Crystal, Space group, Theory, Result
C7H6ClFN2S, P-1, r²SCAN+rVV10, formation energy -0.20 eV/atom
Sr3Sn4, Cmcm, DFT-r2SCAN, states at the Fermi level per eV per atom of its element (Sr 4d) 0.34; states at the Fermi level per eV per atom of its element (Sn 5s) 0.074; states at the Fermi level per eV per atom of its element (Sn 5p) 0.39
Na2AgSbCl6, R3, r²SCAN+rVV10, hole mass (in the ab plane) 1.1 m_e; hole mass (along c) 0.93 m_e
Rb2NaNpF6, C2/m, r²SCAN+U, formation energy -3.39 eV/atom
NaPu(SO4)2, I-4, DFT-r2SCAN, mean electron effective mass 38.00 m_e
MgAg6Sb, P4/mmm, DFT-r2SCAN, mean Bader charge (Mg) 1.56 e; mean Bader charge (Ag) -0.26 e; mean Bader charge (Sb) -0.02 e
K2PbRh2O6, C2/m, DFT-r2SCAN, volume 14.7 Å³/atom
KBiTeO6, P312, DFT-r2SCAN, "electrons per atom (filled shells, K 3p) 6.0; band centre from the valence band top (filled shells, K 3p) -10.13 eV; electrons per atom (filled shells, Bi 6s) 1.0; band centre from the valence band top (filled shells, Bi 6s) -8.56 eV; electrons per atom (filled shells, Bi 6p) 1.1; band centre from the valence band top (filled shells, Bi 6p) -3.59 eV"
TlMnCl3, Pnma, r²SCAN+U, mean electron effective mass 1.00 m_e
ordered TlIn0.5Ga0.5Br3, R-3, r²SCAN + SOC, valence spin splitting 0.00 meV; valence spin splitting coefficient α 0.00 eV Å; conduction spin splitting 0.00 meV; conduction spin splitting coefficient α 0.00 eV Å
ZrCuGeSb, P4/nmm, DFT-r2SCAN, mean Bader charge (Zr) 1.50 e; mean Bader charge (Cu) 0.00 e; mean Bader charge (Ge) -0.64 e; mean Bader charge (Sb) -0.86 e
CaAg2MnBr6, R-3, r²SCAN+U+rVV10, electron density of states mass 0.32 m_e; effective density of conduction states at 300 K 4.5e+18 per cm³; distance to the next conduction band of its spin 0.49 eV; hole mass 5.3 m_e; hole density of states mass 11 m_e; effective density of valence states at 300 K 9.5e+20 per cm³
BaMg2F6, P4/mmm, DFT-r2SCAN, mean Bader charge (Ba) 1.71 e; mean Bader charge (Mg) 1.80 e; mean Bader charge (F) -0.88 e
Na3Cu(NO3)(P2O7)·3H2O, P21/m, DFT-r2SCAN, distance to the next valence band of its spin 0.02 eV
La2Pd4AgSn3, P-4m2, DFT-r2SCAN, "electrons per atom (filled shells, La 5d) 2.0; band centre from the Fermi level (filled shells, La 5d) -2.15 eV; electrons per atom (filled shells, La 4f) 0.1; band centre from the Fermi level (filled shells, La 4f) -1.69 eV; electrons per atom (filled shells, Pd 4d) 9.3; band centre from the Fermi level (filled shells, Pd 4d) -3.15 eV"
Rb4RhSbCl12, P4/mmm, r²SCAN+rVV10, distance to the next valence band 0.11 eV